At the WC level, Na2MgZrSeS3 [P1] (remark: doubtful: it includes the strain energy of another functional's geometry) shows a total energy with respect to the Pm-ordered phase of -4.062 meV atom⁻¹.
At the HSE level, SrPbPBr [R3m] (+1.5% axial strain in the [1-100] direction) shows a calculated band gap E_g of 1.93 eV.
According to SevenNet-0 (machine-learned potential), Mg8Cu5AuGe2 [C2/m] (at 2 GPa) has a V/N of 16.4 A^3/atom.
At the G0W0+BSE level, C10HgMn2O10 [P-1] (+4.5% equibiaxial strain in (010)) shows a binding energy E_b of the lowest-energy direct exciton of 1.194 eV, an E_X (lowest bright state) of 3.736 eV and a refractive index at 589 nm including excitonic effects of 1.992.